With r²SCAN, we obtain for Y2BiO2 in I4/mmm an average volume of yttrium atoms by Bader partitioning of 14.4 Å3, an average volume of bismuth atoms by Bader partitioning of 45.2 Å3 and an average volume of oxygen atoms by Bader partitioning of 13.5 Å3.